Calculated properties

According to r2SCAN, the palladium interstitial (Pd_i) in sapphire (aluminium oxide) (remark: the guest may have taken a host atom's site) has a r_min(Pd–O), charge state q = +4 of 1.95 Å and a r_min(Pd–O), charge state q = +3 of 1.97 Å.